DFT results

Task: estimate the DFT-LDA result for LaFeNi4 [P-6m2, No. 187] ((11-20) biaxial strain, ε∥ = +2.4%, ε⊥ = 0).
Answer: magnetic moment 0.66 μB per atom

Q: What does DFT (r2SCAN) give for CoRu [Pm-3m]?
A: The magnetic moment is 2.07 μB per atom.

Task: estimate the revPBE+U result for MnS [R-3m] (+0.8% uniaxial strain along [0001]).
Answer: magnetic moment 0.00 μB per atom

Task: estimate the DFT (r2SCAN) result for FePt2Ni [P4/mmm, No. 123] (pressurized to 3 GPa).
Answer: magnetic moment 1.28 μB per atom

Q: What does PBE+U give for Fe2TiO4 [I41/amd, No. 141]?
A: The magnetic moment is 0.00 μB per atom.
In the lab, Fe2TiO4 (spinel, Fd-3m) shows a saturation moment per atom of 0.0514 μB.

Q: What does DFT (PBE) give for FePtNi6 [Cmcm, No. 63] (biaxially strained by +1.5% in the (010) plane)?
A: The magnetic moment is 0.89 μB per atom.

Task: estimate the optB88-vdW result for Co3Pd [C2/m, No. 12] (biaxially strained by +0.75% in the (001) plane).
Answer: magnetic moment 1.34 μB per atom

Q: What does DFT (PBEsol) give for NiMnV2O7 [C2, No. 5]?
A: The magnetic moment is 0.62 μB per atom.

Q: What does WC give for FeNiB [Ima2, No. 46]?
A: The magnetic moment is 0.68 μB per atom.

Task: estimate the vdW-DF-C09 result for FeNiB2 [I-4m2, No. 119].
Answer: magnetic moment 0.25 μB per atom

Q: What does DFT (PBEsol) give for CuSeO4 [Cmcm, No. 63] (ε_[100] = -1.5%, uniaxial)?
A: The magnetic moment is 0.17 μB per atom.

Q: What does HSEsol give for cubic Rb2MnF6 ((111) biaxial strain, ε∥ = +1.6%, ε⊥ = 0)?
A: The magnetic moment is 0.33 μB per atom.